Formula & Case & Theory & Isotropic part of the nitrogen-14 hyperfine tensor [MHz] & ¹⁴N anisotropic hyperfine constant b (A∥ = a + 2b) [MHz] & Quadrupolar coupling constant C$_Q$ for nitrogen-14 [MHz] & net spin within the atom's Voronoi cell [electrons] \\
\hline
AlN & $\mathrm{Ti_{Al}}$-$\mathrm{Si_{Al}}$ pair, charge -1, spin 3/2, about C1 symmetry, nucleus: N with 4 Al at 1.85 to 1.91 Å, 3.51 Å from the atom with the most spin & DD-PBE0 on HSE06 geometries & 15.2 & 0.91 & -0.20 & 0.081 \\